DFT results

When an N atom (in C2H6N; bonded to 2 C, and to Si of the surface) of reacted Ti(NMe2)4 (split into C6H18N3Ti (on N and Si) and C2H6N (on Si)) on clean β-Si3N4(0001) surface (surface coverage 0.67 nm⁻²) is calculated with PBEsol ΔSCF on r²SCAN+rVV10 geometries (remark: its lab check passed, but had no case like this; the surface is metastable, as it has a lower form; other products may be lower), the core-level N 1s binding energy (from the vacuum level of the adsorbate-free surface, calibrated to one measured line) is 403.99 eV and the core-level N 1s binding-energy shift (relative to the substrate's own line) is 1.18 eV.